DFT results

We ran r2SCANh on LiScAuGa in F-43m and found that its calculated E_gap is 0.9 eV.